{"compound": "amorphous SiO2 with 4.1 OH per nm²", "system": "reaction [C4H9O3P]H* + Hf(MeCp)2Me(OMe) → [C4H9O3P]Hf(MeCp)2(OMe)* + CH4 (Hf(MeCp)2Me(OMe) = methoxo(methyl)bis(methylcyclopentadienyl)hafnium) at a full inhibitor layer of butylphosphonic acid (bound by BuPO3H2 + OH* → PC4H10O3* + H2O; 3.4 per nm²), less one molecule per cell,, 1.45 nm² cell", "method": "rev-vdW-DF2//r2SCAN+rVV10", "remark": "not checked against measurements; from a constrained structure, not a true saddle; one patch of a glass that a learned potential made; the slab has a lower form; the true top may be higher", "apparent barrier (transition state vs. separated reactants) [eV]": -0.09, "Ea from the adsorbed state [eV]": 0.75}
{"compound": "β-Si₃N₄(0001) surface with OH and NH densities of 6.0 and 6.0 nm⁻², respectively", "system": "reaction O-H* + Ru(EtCp)2 → O-Ru(EtCp)* + EtCpH (Ru(EtCp)2 = bis(ethylcyclopentadienyl)ruthenium) at a full inhibitor layer of (dimethylamino)trimethylsilane (bound by SiMe3(NMe2) + H* → SiC3H9* + C2H7N; 2.0 per nm²), less one molecule per cell,, 1.50 nm² cell", "method": "optB88-vdW//r2SCAN+rVV10", "remark": "not checked against measurements; from a constrained structure, not a true saddle; the slab has a lower form", "apparent barrier (transition state vs. separated reactants) [eV]": -0.15, "Ea from the adsorbed state [eV]": 1.24, "transition-state energy difference between the inhibited and uninhibited surfaces (inhibited − uninhibited, each at its best site) [eV]": -0.67}
{"compound": "bare W(110)", "system": "reaction HfCp2Cl2 → C10H9Cl2Hf* + H* (by C-H scission; HfCp2Cl2 = dichlorobis(cyclopentadienyl)hafnium) at a full inhibitor layer of (dimethylamino)trimethylsilane (bound by SiMe3(NMe2) → SiC5H14N* + ½ H2; 2.0 per nm²), 1.48 nm² cell", "method": "rev-vdW-DF2//r2SCAN+rVV10", "remark": "not checked against measurements; the inhibitors move aside, over an unknown barrier; the top may be a constrained point on the way into the layer", "apparent barrier (transition state vs. separated reactants) [eV]": 0.15, "transition-state energy difference between the inhibited and uninhibited surfaces (inhibited − uninhibited, each at its best site) [eV]": 2.02}
{"compound": "amorphous Al2O3 with 7.2 OH per nm²", "system": "reaction [C6H6N]* + MoCl5 → Cl* + [C6H6N]MoCl4 at a full inhibitor layer of aniline (bound by aniline + OH* → C6H6N* + H2O; 4.5 per nm²), less one molecule per cell,, 1.11 nm² cell", "method": "HSE06-D3(BJ)//r2SCAN+rVV10", "remark": "not checked against measurements; from a constrained structure, not a true saddle; one patch of a glass that a learned potential made; the slab has a lower form", "apparent barrier (transition state vs. separated reactants) [eV]": -0.68, "Ea from the adsorbed state [eV]": 0.06}
{"compound": "clean Ru(0001) surface", "system": "reaction [CH3O3S]* + Ru(EtCp)2 → EtCp* + [CH3O3S]Ru(EtCp)* (Ru(EtCp)2 = bis(ethylcyclopentadienyl)ruthenium) at a full inhibitor layer of methanesulfonic acid (bound by MeSO3H → CH3SO3* + ½ H2; 5.7 per nm²), less one molecule per cell,, 1.57 nm² cell", "method": "r2SCAN+rVV10", "remark": "not checked against measurements; from a constrained structure, not a true saddle", "apparent barrier (transition state vs. separated reactants) [eV]": 6.97, "Ea from the adsorbed state [eV]": 7.83}
{"compound": "silicon-rich hydrogenated amorphous silicon nitride (SiN:H) with 13% H (modelled as Si52N56H16)", "system": "reaction Si-Si + HF → Si-F + H-Si of one molecule with one Si-Si bond, at one 2.44 Å bond picked for a low product, with the attacked Si bonded to 3 N and 1 Si, and the leaving Si to 3 N and 1 Si at angles of 90°, 114° and 119° to the bond", "method": "r2SCAN+rVV10", "remark": "barely checked against measurements; the glass is a bond-switching model; probably about 0.2 eV too low, to judge by coupled cluster on molecules; the highest of 2 saddles; a higher saddle may lie on the way", "transition-state energy relative to the gas-phase molecule and pristine glass [eV]": 1.28, "ETS − E(lowest state of the molecule beside the bond) [eV]": 0.51}
{"compound": "hydrogenated amorphous silicon nitride (SiN:H) with 20% H (modelled as Si44N62H26)", "system": "reaction Si-H + HBr → Si-Br + H2 of one molecule with one Si-H bond, at one 1.48 Å bond picked for a low transition state, with the attacked Si bonded to H at 1.48, N at 1.74, N at 1.75 and N at 1.78 Å, and the leaving H to 1 Si", "method": "r2SCAN+rVV10", "remark": "barely checked against measurements; the glass is a bond-switching model; probably about 0.2 eV too low, to judge by coupled cluster on molecules", "transition-state energy relative to the gas-phase molecule and pristine glass [eV]": 0.77, "ETS − E(lowest state of the molecule beside the bond) [eV]": 1.49}
{"compound": "amorphous HfO2 with 6.7 OH per nm²", "system": "reaction [C2H5O]* + MoCl5 → Cl* + [C2H5O]MoCl4 at a full inhibitor layer of ethanol (bound by EtOH + OH* → C2H5O* + H2O; 5.9 per nm²), 1.19 nm² cell", "method": "r2SCAN+rVV10", "remark": "not checked against measurements; an unconfirmed saddle; one patch of a glass that a learned potential made", "apparent barrier (transition state vs. separated reactants) [eV]": 0.37, "Ea from the adsorbed state [eV]": 1.06}
{"compound": "pristine TiN(100)", "system": "reaction WF6 → WF6* (between the inhibitors) at a full inhibitor layer of butanethiol (bound by BuSH → C4H9S* + ½ H2; 5.6 per nm²), less one molecule per cell,, 1.78 nm² cell", "method": "rev-vdW-DF2//r2SCAN+rVV10", "remark": "not checked against measurements; the inhibitors move aside, over an unknown barrier; the reference layer relaxed to a lower form; the top may be a constrained point on the way into the layer", "apparent barrier (transition state vs. separated reactants) [eV]": -0.26, "Ea from the adsorbed state [eV]": 0.22}
{"compound": "clean Cu(111) surface", "system": "reaction [C11H19O2]* + Hf(NMe2)4 → NMe2* + [C11H19O2]Hf(NMe2)3* (Hf(NMe2)4 = tetrakis(dimethylamido)hafnium) at a full inhibitor layer of 2,2,6,6-tetramethyl-3,5-heptanedione (enol) (bound by Hthd → C11H19O2* + ½ H2; 1.3 per nm²), 1.48 nm² cell", "method": "optB88-vdW//r2SCAN+rVV10", "remark": "not checked against measurements; an unconfirmed saddle", "apparent barrier (transition state vs. separated reactants) [eV]": -1.61}
{"compound": "Si(100)(2×1) saturated with one OH/H pair per dimer (all OH on one side of the row)", "system": "reaction Si-H* + Ru(EtCp)2 → Si-Ru(EtCp)* + EtCpH (Ru(EtCp)2 = bis(ethylcyclopentadienyl)ruthenium) at a full inhibitor layer of (dimethylamino)trimethylsilane (bound by SiMe3(NMe2) + H* → SiC3H9* + C2H7N; 3.4 per nm²), less one molecule per cell,, 1.18 nm² cell", "method": "rev-vdW-DF2//r2SCAN+rVV10", "remark": "not checked against measurements", "apparent barrier (transition state vs. separated reactants) [eV]": 2.58, "Ea from the adsorbed state [eV]": 3.46, "energy change of reaction from isolated reactants to adsorbed products [eV]": 1.58, "reaction energy between isolated reactants and isolated products [eV]": 1.39}
{"compound": "non-crystalline Al₂SiO₅", "system": "reaction Al-O + H2O → Al-OH + H-O of one molecule with one Al-O bond, at one 1.7 Å bond picked for a low transition state and for a low product, with the attacked Al bonded to 4 O, and the leaving O to 2 Al at an angle of 126° to the bond", "method": "r2SCAN on r2SCAN+rVV10 geometries", "remark": "barely checked against measurements; a learned potential made the glass; other bonds change too; probably about 0.2 eV too low, to judge by coupled cluster on molecules; the search is unsure in glasses with a metal; the attacked bond doesn't fully break", "transition-state energy relative to the gas-phase molecule and pristine glass [eV]": -0.94}
{"compound": "amorphous SiOCN containing 11 atomic percent hydrogen (modeled as Si₄₀O₄₀N₁₈C₁₀H₁₄)", "system": "reaction Si-N + HF → Si-F + H-N of one molecule with one Si-N bond, at one 1.72 Å bond picked as typical, with the attacked Si bonded to 2 O and 2 N, and the leaving N to 3 Si at angles of 118° and 118° to the bond", "method": "r2SCAN on r2SCAN+rVV10 geometries", "remark": "barely checked against measurements; the glass is a bond-switching model; other bonds change too; probably about 0.2 eV too low, to judge by coupled cluster on molecules; the highest of 2 saddles; the attacked bond doesn't fully break", "transition-state energy relative to the gas-phase molecule and pristine glass [eV]": 1.52, "ETS − E(lowest state of the molecule beside the bond) [eV]": 1.68}
{"compound": "non-crystalline Na₂Si₂O₅", "system": "reaction Na-O + H2O → Na-OH + H-O of one molecule with one Na-O bond, at one 2.2 Å bond picked for a low transition state and for a low product, with the attacked Na bonded to 3 O, and the leaving O to 1 Si and 2 Na at angles of 87° and 145° to the bond", "method": "rev-vdW-DF2 on r2SCAN+rVV10 geometries", "remark": "barely checked against measurements; a learned potential made the glass; other bonds change too; probably about 0.2 eV too low, to judge by coupled cluster on molecules; the search is unsure in glasses with a metal; the product is barely a minimum", "transition-state energy relative to the gas-phase molecule and pristine glass [eV]": -0.90, "ETS − E(lowest state of the molecule beside the bond) [eV]": 0.21}
{"compound": "non-crystalline ZrSiO₄", "system": "reaction Zr-O + H2O → Zr-OH + H-O of one molecule with one Zr-O bond, at one 2.23 Å bond picked as typical, with the attacked Zr bonded to 7 O, and the leaving O to 4 Zr at angles of 97°, 109° and 140° to the bond", "method": "PBE0-D3(BJ) on r2SCAN+rVV10 geometries", "remark": "barely checked against measurements; a learned potential made the glass; other bonds change too; probably about 0.2 eV too low, to judge by coupled cluster on molecules; the search is unsure in glasses with a metal; the attacked bond doesn't fully break", "transition-state energy relative to the gas-phase molecule and pristine glass [eV]": 1.11}
{"compound": "amorphous TiO2 with 4.1 OH per nm²", "system": "reaction MoCl5 → MoCl4* + Cl* at a full inhibitor layer of 3-hexyne (bound by hexyne + H* → C6H11*; 2.7 per nm²), 1.46 nm² cell", "method": "optB88-vdW//r2SCAN+rVV10", "remark": "not checked against measurements; from a constrained structure, not a true saddle; one patch of a glass that a learned potential made", "apparent barrier (transition state vs. separated reactants) [eV]": -0.16, "Ea from the adsorbed state [eV]": 0.84, "transition-state energy difference between the inhibited and uninhibited surfaces (inhibited − uninhibited, each at its best site) [eV]": 1.13}
{"compound": "hydroxylated wz-ZnO(0001) with 5.6 bridging OH per nm²", "system": "reaction O-H* + SiH3(NiPr2) → O-SiH3* + HNiPr2 (first ligand exchange), 1.08 nm² cell", "method": "HSE06-D3(BJ)//r2SCAN+rVV10", "remark": "r2SCAN+rVV10 missed its lab check on barriers; a barrierless path may exist; the polar slab has an unscreened field", "apparent activation energy (TS relative to the separated reactants) [eV]": -1.26, "reverse reaction barrier relative to the adsorbed product state [eV]": 0.04}
{"compound": "wurtzite CoO(0001) with 5.7 bridging OH per nm² (a model of cobalt's native oxide)", "system": "reaction O-H* + Hf(NMe2)4 → O-Hf(NMe2)3* + HNMe2 (Hf(NMe2)4 = tetrakis(dimethylamido)hafnium) at a full inhibitor layer of acetic acid (bound by AcOH + OH* → C2H3O2* + H2O; 5.7 per nm²), less one molecule per cell,, 1.40 nm² cell", "method": "HSE06-D3(BJ)//r2SCAN+rVV10", "remark": "not checked against measurements", "apparent barrier (transition state vs. separated reactants) [eV]": 0.84, "Ea from the adsorbed state [eV]": 1.68, "energy change of reaction from isolated reactants to adsorbed products [eV]": 0.05, "reaction energy between isolated reactants and isolated products [eV]": -0.40}
{"compound": "clean Mo(110) surface", "system": "reaction Ru(EtCp)2 → C14H17Ru* + H* (by C-H scission; Ru(EtCp)2 = bis(ethylcyclopentadienyl)ruthenium) at a full inhibitor layer of pyridine (bound by pyridine → C5H4N* + ½ H2; 4.6 per nm²), 1.54 nm² cell", "method": "rev-vdW-DF2//r2SCAN+rVV10", "remark": "not checked against measurements; the inhibitors move aside, over an unknown barrier", "apparent barrier (transition state vs. separated reactants) [eV]": 1.31, "Ea from the adsorbed state [eV]": 1.98, "transition-state energy difference between the inhibited and uninhibited surfaces (inhibited − uninhibited, each at its best site) [eV]": 4.01, "energy change of reaction from isolated reactants to adsorbed products [eV]": 0.91}